TaAs in I41md, +0.5% uniaxial strain along [001] | PBEsol | min. optical phonon freq. at Γ (imag. as negative) 124.9 cm^-1
Rb₂CrF₅ in P4/mmm, tetragonal, +3% biaxial strain parallel to (001) | HSE06 | Γ-point frequency of the computational cell's topmost phonon branch 613.5 cm^-1 | largest single-site spin moment (m_max) 2.567 μ_B | strain energy per atom 4.509 meV atom⁻¹ | average in-plane normal stress (+ tensile, − compressive) 1.167 GPa
ordered BeS₀.₅Se₀.₅ in P-4m2, tetragonal, ε_[110] = +1.6%, uniaxial | CHGNet 0.3.0 (machine-learned potential) | strain energy per atom 0.542 meV atom⁻¹ | uniaxial stress (+ tensile, − compressive) 0.612 GPa
In2Ga2AlAs5 in I-4m2, -0.8% biaxial strain in the (001) plane | r2SCANh+SOC | atomic volume 24.6 Å3/atom
BaSrNCl in R3m, rhombohedral | HSE06 | ΔEf -1.45 eV atom⁻¹
NaTe in P63/mmc, on the lattice of NaSe | HSE06 | calculated minimum direct band gap 0.967 eV
W₄Al₃ in I4/mmm, tetragonal | PET-OMat-S (machine-learned potential) | ΔEf -0.06 eV atom⁻¹
InPS₂Se₂ in C2, monoclinic | WC | atomic volume 25.4 Å3/atom